We ran r²SCAN on an aluminum substitutional on silicon (4-fold site) in PdRuSi$_4$ (R$\bar{3}$m, no. 166) (doped with 6.25% aluminum) and found that its a-axis lattice constant is 4.053 Å, its c is 19.49 Å, its average of the 4 shortest interatomic distances from the doping site is 2.508 Å and its relative change in volume per atom is 0.303 %.
We ran r²SCAN on Ga$_2$Pt$_9$Cr (P4/mmm, no. 123) and found that its a-axis lattice constant is 3.911 Å and its c is 11.68 Å.